{"compound": "ordered Al0.25In0.75P", "space_group": "P-43m", "method": "r²SCAN", "hole effective mass (harmonic mean over directions) [m₀]": 0.248}